We ran r2SCAN on orthorhombic ScPTe (Pnma) and found that its formation energy is -1.1 eV atom⁻¹. When trigonal PbAm3I8 (P3m1) is calculated with r2SCAN+rVV10, the Am-site μ_spin magnitude (incl. SOC) is 6.53 μ_B and the spin contribution to the total magnetic moment with SOC is 20.54 μB per formula unit. We ran r2SCAN on rhombohedral Na2FeReO6 (R-3) and found that its Weiss temperature is -296 K. When monoclinic LiFe4CrO8 (C2/m) is calculated with r2SCAN+U, the opposite-spin valence band edge below the VBM is 0.61 eV and the conduction band edge splitting ΔEc between spin channels is 0.57 eV. We ran r2SCAN+rVV10 on monoclinic SnSbTeSe2 (P2_1/m) and found that its average imaginary part of the interband relative permittivity (800–2500 nm) is 9.9. When orthorhombic EuMgF4 (Cmcm) is calculated with r2SCAN, the opposite-spin valence band edge below the VBM is 6.32 eV and the conduction band edge splitting ΔEc between spin channels is 0.48 eV. We ran r2SCAN+rVV10 on triclinic CdC2O4·3H2O (P-1) and found that its formation energy is -1.2 eV atom⁻¹. We ran r2SCAN on monoclinic Mg3Ag4Ga2 (C2/m) and found that its interband ε2 at 3 eV is 8.9 and its interband ε2 at 5 eV is 2.4. When orthorhombic BaLa2GeN4 (Cmcm) is calculated with r2SCAN, the energy separation ΔE to the next valence band is 0.00 eV. When trigonal SbTeCl (P3m1) is calculated with r2SCAN+rVV10 shifted to the HSE06 gap, the theoretical absorption threshold measured from the band-gap energy is 0.39 eV, the direct-transition absorption onset at α = 10 × 10⁴ cm⁻¹ is 2.30 eV, the absorption coefficient at 589 nm from direct transitions is 2.7 per μm and the ideal solar conversion efficiency of a 0.5 micron thick PV cell without phonon-assisted absorption is 22.0 %. When LiMgPtSn (F-43m) is calculated with r2SCAN, the stiffness matrix element C11 is 126 GPa, the stiffness matrix element C12 is 85.1 GPa and the stiffness matrix element C44 is 75.6 GPa. We ran r2SCAN+rVV10 on Ba(H2PO2)2 (Ccce) and found that its modulus of the oxygen nuclear quadrupole coupling e²Qq/h is 4.81 MHz and its highest NQR transition frequency for O is 1.44 MHz.